Simulation summary

At the DFT (r2SCAN) level, Ba2Sn6Bi (P-3m1) shows a Bi 6s PDOS per atom integrated over occupied states of 1.9, an occupied Bi 6s band centre relative to E_F of -10.99 eV, a Bi 6p PDOS per atom integrated over occupied states of 3.2 and an occupied Bi 6p band centre relative to E_F of -3.08 eV.